Computed values

Compound & Space group & Case & Theory & Remark & Near-Fermi-level density of states (DOS, window half-width ≈ 0.2 eV) [states/eV per atom] \\
\hline
Cu5Pt4(100) surface & I4/mmm & film thickness 3.9 Å & DFT (PBEsol) & doubtful & 1.079 \\